Computed values

r2SCAN run on L12 TaRh3 [Pm-3m], (100) surface, ending in half a plane of Rh over TaRh finished: isotropic part of the surface stress tensor (positive for tension) = 2.1 N/m
r2SCAN run on La2MgNi2 [P4/mbm], (201) face, Ni-terminated, with La beneath finished: isotropic part of the surface stress tensor (positive for tension) = 0.3 N/m
r2SCAN run on C14 YOs2 [P6_3/mmc], (10-10) face, Y2Os-terminated, with 2 Os beneath finished: isotropic part of the surface stress tensor (positive for tension) = 3.8 N/m
r2SCAN+rVV10 run on AgInSe2 [P3m1], (11-20) surface, ending in AgInSe2 over AgInSe2 finished: isotropic part of the surface stress tensor (positive for tension) = 1.0 N/m
r2SCAN run on V2CuAl [P21/m], (001) surface, ending in CuAl over 2 V finished: isotropic part of the surface stress tensor (positive for tension) = 2.6 N/m
r2SCAN run on L12 TaIr3 [Pm-3m], (111) face, TaIr3-terminated, with TaIr3 beneath finished: isotropic part of the surface stress tensor (positive for tension) = 3.3 N/m
r2SCAN run on Cu3FeS4 [I-42m], (101) surface, ending in half a plane of Cu over S, Cu, S and Fe finished: isotropic part of the surface stress tensor (positive for tension) = -0.1 N/m
r2SCAN run on MgIrAsO6 [P-31c], (0001) face, terminated by a half layer of Mg, with 3 O beneath finished: isotropic part of the surface stress tensor (positive for tension) = -3.5 N/m
r2SCAN run on Ba3Gd2O7 [I4/mmm], (101) face, terminated by a half layer of Ba, with O beneath finished: isotropic part of the surface stress tensor (positive for tension) = -0.3 N/m
r2SCAN run on LaMg2 [P6_3/mmc], (10-11) face, terminated by a half layer of Mg, with 2 Mg beneath finished: isotropic part of the surface stress tensor (positive for tension) = 0.7 N/m
r2SCAN run on ScGe3 [Cmcm], (001) face, ScGe3-terminated, with ScGe3 beneath finished: isotropic part of the surface stress tensor (positive for tension) = 1.2 N/m
r2SCAN+rVV10 run on Mg3CdSe4 [P-43m], (100) face, terminated by a half layer of Mg, with 2 Se beneath finished: isotropic part of the surface stress tensor (positive for tension) = -0.2 N/m